Calculated properties

V_Al⁰ (next to 6 Al, 6 Pt and 1 Rh) in RhPt₃Al₄ (space group R3) (32-atom supercell, elemental reference states) was studied in r2SCAN, where its formation energy E_f equals 2.98 eV. Within r²SCAN+rVV10, V_O⁰ (site 2 of 4) in BaLaNiBiO₆ (space group Cm) (30-atom supercell, elemental reference states) (remark: doubtful: it includes the strain energy of another functional's geometry) is found to have a formation energy E_f of 1.60 eV. V_O⁰ (site 5 of 8) in Sc₂GeO₅ (space group C2/c) (48-atom supercell, elemental reference states) was studied in HSE06, where its formation energy E_f equals 4.42 eV. V_O⁰ in Sr₃AlO (space group Pm3̄m) (40-atom supercell, elemental reference states) was studied in OFR2 (remark: doubtful), where its formation energy E_f equals 6.23 eV. As_Se⁰ (site 2 of 3) in Y₆AsSe₅ (space group C2/m) (36-atom supercell, elemental reference states) was studied in PBEsol, where its formation energy E_f equals 0.29 eV. Within SevenNet-0 (machine-learned potential), V_Sb⁰ (8-fold site) in CaMnSb₂ (space group P4/nmm) (32-atom supercell, elemental reference states) (remark: not the ground state) is found to have a formation energy E_f of 0.56 eV. Within LDA, V_O⁰ (2-fold site) in BaPbHf₂O₆ (space group Amm2) (30-atom supercell, elemental reference states) (remark: doubtful: it includes the strain energy of another functional's geometry) is found to have a formation energy E_f of 5.91 eV. V_N⁰ (next to 1 Sc and 5 Y) in Y₃Sc₂GaN₆ (space group Cm) (36-atom supercell, elemental reference states) was studied in PBEsol, where its formation energy E_f equals 3.71 eV.